r2SCAN meta-GGA run on Li₂TiBO₅ [P4/nmm] finished: mean atomic volume = 9.2 A^3/atom